compound; space group; functional; formation energy [eV per atom]
WRhCu4; F-43m; PET-OMAD-S (machine-learned potential); 0.09